{"compound": "rutile tin dioxide", "space_group": "P4₂/mnm", "method": "r2SCAN", "density [g/cm³]": 6.90, "energy above competing phases [meV/atom]": -514, "cohesive energy [eV/atom]": 4.85, "lab value": "density 6.95 g/cm³ (cassiterite, single crystal), cohesive energy 4.77 eV per atom (tetragonal, atomization enthalpy at 298 K, thermochemical cycle)"}
{"compound": "Ta2Nb2P3S", "space_group": "P-6m2", "method": "r2SCAN", "density [g/cm³]": 8.85, "energy above competing phases [meV/atom]": 38, "cohesive energy [eV/atom]": 6.29, "states at Fermi level [per eV per atom]": 0.31}
{"compound": "Ta₂N₃F", "space_group": "Amm2", "method": "r2SCAN", "density [g/cm³]": 8.80, "energy above competing phases [meV/atom]": 52, "cohesive energy [eV/atom]": 6.85}
{"compound": "Ba7SrPb4Ti4O24", "space_group": "R-3m", "method": "r2SCAN", "density [g/cm³]": 7.25, "energy above competing phases [meV/atom]": 28, "cohesive energy [eV/atom]": 5.50}
{"compound": "BeZn₂P₂", "space_group": "P4₂/nmc", "method": "r2SCAN", "density [g/cm³]": 4.01, "energy above competing phases [meV/atom]": 40, "cohesive energy [eV/atom]": 2.96}
{"compound": "B33 HfNi", "space_group": "Cmcm", "method": "r2SCAN", "density [g/cm³]": 12.39, "energy above competing phases [meV/atom]": -76, "cohesive energy [eV/atom]": 6.04, "states at Fermi level [per eV per atom]": 0.55}
{"compound": "Ba3TiO5", "space_group": "I4/mcm", "method": "r2SCAN", "density [g/cm³]": 5.64, "energy above competing phases [meV/atom]": -7, "cohesive energy [eV/atom]": 5.95}
{"compound": "YB3", "space_group": "Amm2", "method": "r2SCAN", "density [g/cm³]": 4.58, "cohesive energy [eV/atom]": 6.27, "states at Fermi level [per eV per atom]": 0.183}
{"compound": "La3Ti4O12", "space_group": "R32", "method": "r2SCAN", "density [g/cm³]": 5.62, "energy above competing phases [meV/atom]": 22, "cohesive energy [eV/atom]": 6.96, "states at Fermi level [per eV per atom]": 0.16}
{"compound": "Hg₅Al₂Te₈", "space_group": "I-4m2", "method": "r2SCAN+rVV10", "density [g/cm³]": 6.94, "energy above competing phases [meV/atom]": 4, "cohesive energy [eV/atom]": 2.38}
{"compound": "RbC₉", "space_group": "C2/m", "method": "r2SCAN", "density [g/cm³]": 2.38, "energy above competing phases [meV/atom]": 0, "cohesive energy [eV/atom]": 6.98, "states at Fermi level [per eV per atom]": 0.20}
{"compound": "Ta₃N", "space_group": "I4/mmm", "method": "r2SCAN", "density [g/cm³]": 15.73, "energy above competing phases [meV/atom]": 140, "cohesive energy [eV/atom]": 7.80, "states at Fermi level [per eV per atom]": 0.37}
{"compound": "Ti₄Mn₃Fe₅", "space_group": "P-6m2", "method": "r2SCAN", "density [g/cm³]": 6.53, "energy above competing phases [meV/atom]": 29, "cohesive energy [eV/atom]": 4.46, "states at Fermi level [per eV per atom]": 0.68}
{"compound": "Mn₂Fe₃Si", "space_group": "P4/nmm", "method": "r2SCAN", "density [g/cm³]": 7.13, "energy above competing phases [meV/atom]": 33, "cohesive energy [eV/atom]": 4.34, "states at Fermi level [per eV per atom]": 0.55}
{"compound": "Zn₅Si₂O₈(O₂)", "space_group": "C222₁", "method": "r2SCAN", "density [g/cm³]": 4.30, "energy above competing phases [meV/atom]": 109, "cohesive energy [eV/atom]": 4.60}
{"compound": "CrB-type HfAl", "method": "r2SCAN", "density [g/cm³]": 9.09, "energy above competing phases [meV/atom]": 20, "cohesive energy [eV/atom]": 5.43, "states at Fermi level [per eV per atom]": 0.51, "lab value": "density 9.042 g/cm³ (X-ray)"}
{"compound": "TiV4WB2", "space_group": "Amm2", "method": "r2SCAN", "density [g/cm³]": 7.94, "energy above competing phases [meV/atom]": 94, "cohesive energy [eV/atom]": 5.90, "states at Fermi level [per eV per atom]": 0.89}
{"compound": "HfMoNiB₂", "space_group": "Imm2", "method": "r2SCAN", "density [g/cm³]": 10.60, "energy above competing phases [meV/atom]": 91, "cohesive energy [eV/atom]": 6.42, "states at Fermi level [per eV per atom]": 0.47}
{"compound": "Ti₂ReCo₂Be", "space_group": "P4/mmm", "method": "r2SCAN", "density [g/cm³]": 9.00, "cohesive energy [eV/atom]": 5.32, "states at Fermi level [per eV per atom]": 0.645}
{"compound": "TiNi9Ge2", "space_group": "P4/mmm", "method": "r2SCAN", "density [g/cm³]": 8.96, "energy above competing phases [meV/atom]": 2, "cohesive energy [eV/atom]": 4.84, "states at Fermi level [per eV per atom]": 0.44}
{"compound": "LiTa4N3", "space_group": "R-3m", "method": "r2SCAN", "density [g/cm³]": 12.76, "energy above competing phases [meV/atom]": 106, "cohesive energy [eV/atom]": 6.97, "states at Fermi level [per eV per atom]": 0.22}
{"compound": "Ta₃MoCo₂B₄", "space_group": "Pmm2", "method": "r2SCAN", "density [g/cm³]": 12.39, "energy above competing phases [meV/atom]": 11, "cohesive energy [eV/atom]": 7.02, "states at Fermi level [per eV per atom]": 0.44}
{"compound": "KLaO₂", "space_group": "R-3m", "method": "r2SCAN", "density [g/cm³]": 4.69, "energy above competing phases [meV/atom]": -112, "cohesive energy [eV/atom]": 5.48, "lab value": "density 4.68 g/cm³ (α-NaFeO2 type, powder, directly measured, not X-ray density)"}
{"compound": "Ni₃In", "space_group": "P6₃/mmc", "method": "PBEsol", "density [g/cm³]": 9.66, "energy above competing phases [meV/atom]": 18, "states at Fermi level [per eV per atom]": 1.15}
{"compound": "Ta₅Ga₃N", "space_group": "P6₃/mcm", "method": "r2SCAN", "density [g/cm³]": 13.92, "energy above competing phases [meV/atom]": 7, "cohesive energy [eV/atom]": 6.47, "states at Fermi level [per eV per atom]": 0.37}
{"compound": "chalcopyrite CaGeN₂", "method": "r2SCAN", "density [g/cm³]": 4.43, "energy above competing phases [meV/atom]": 6, "cohesive energy [eV/atom]": 4.67}
{"compound": "CaBi", "space_group": "C2/m", "method": "r2SCAN", "density [g/cm³]": 6.43, "cohesive energy [eV/atom]": 3.05, "states at Fermi level [per eV per atom]": 0.195}
{"compound": "ZrNb₂AlC₂", "space_group": "Cmcm", "method": "r2SCAN", "density [g/cm³]": 6.40, "energy above competing phases [meV/atom]": 17, "cohesive energy [eV/atom]": 6.95, "states at Fermi level [per eV per atom]": 0.34}
{"compound": "ZrSi₂N₄", "space_group": "R-3m", "method": "r2SCAN", "density [g/cm³]": 4.28, "cohesive energy [eV/atom]": 6.07}
{"compound": "ordered Hf₀.₂Ti₀.₈C", "space_group": "I4/mmm", "method": "r2SCAN", "density [g/cm³]": 6.70, "energy above competing phases [meV/atom]": 41, "cohesive energy [eV/atom]": 7.28, "states at Fermi level [per eV per atom]": 0.12}
{"compound": "L12 trititanium aluminide", "method": "r2SCAN", "density [g/cm³]": 4.27, "states at Fermi level [per eV per atom]": 0.95, "lab value": "Ti3Al (P63/mmc): density 4.2 g/cm³"}
{"compound": "MgVSiO4", "space_group": "Imma", "method": "r2SCAN", "density [g/cm³]": 4.11, "energy above competing phases [meV/atom]": 30, "cohesive energy [eV/atom]": 6.02}